Computed values

With r2SCAN, we obtain for Ba4RhAg2 [C2/m, no. 12] an elastic tensor component C15 of -1.1 GPa, an elastic tensor component C25 of 0.1 GPa and an elastic tensor component C35 of -1.7 GPa.